Simulation summary

At the r²SCAN+rVV10 level, one Sn adatom on a diamond(111) surface whose top C atoms each carry one H shows a distance to the nearest H atom (at its lowest site) of 2.25 Å, a height above the clean surface's outermost atom (at its lowest site) of 2.25 Å, a Bader charge (at its lowest site) of -0.03 e and a magnitude of its Hirshfeld spin moment (at its lowest site) of 1.76 μB.

According to r²SCAN+rVV10, a single germanium atom on the ruthenium (0001) surface covered by a full monolayer of hydrogen at fcc hollow sites has a distance to the nearest H atom (at the easiest hop's saddle) of 2.09 Å, a height above the clean surface's outermost atom (at the easiest hop's saddle) of 1.05 Å, a Bader charge (at the easiest hop's saddle) of 0.40 e and a magnitude of its Hirshfeld spin moment (at the easiest hop's saddle) of 0.00 μB.